Calculated properties

crystal; symmetry; system; functional; result
CaSiTeO6; No. 188; -; r²SCAN+D3(BJ)-ATM; calculated E_g 4.23 eV
Hf2ZnNi3Al2; P-4m2; -; r²SCAN; atomic volume 14.2 Å^3/atom
Ti5Ru3; No. 123; -; vdW-DF-C09; atomic volume 14.7 Å^3/atom
AuGaTeSe; No. 24; -; vdW-DF3-opt2; calculated E_g 0.00 eV
Y3Fe2Mg; No. 123; -; LDA; calculated E_g 0.00 eV
AgAlB4; Immm; -; PBEsol; atomic volume 9.3 Å^3/atom
HfNbPtS6; No. 156; -; r²SCAN+rVV10; "mass density 5.978 g/cm^3; mean distance to the closest neighbouring atom 2.469 Å; a-axis length 3.519 Å; cell parameter along the c axis 17.06 Å; average of the 6 shortest interatomic distances from the Nb site 2.505 Å"
ordered MnAl0.25In0.75; No. 139; -; PBEsol; formation energy per atom 0.17 eV/atom
Rb2HgGeSe4; No. 121; (100) in-plane biaxial strain of -1%; r²SCAN; "strain energy E_s 1.100 meV atom⁻¹; average in-plane stress (σ_xx + σ_yy)/2 (tensile > 0) -0.592 GPa"
Cd7Se3Te4; R3m; -; HISS; calculated E_g 1.33 eV
InGaTe3; No. 11; -; HISS; calculated smallest direct gap 0.458 eV
CSi3; No. 187; +2.25% (0001) biaxial strain, out-of-plane dimension fixed; GFN1-xTB (tight binding); lowest zone-center optical phonon frequency (negative if imaginary) 90.17 cm⁻¹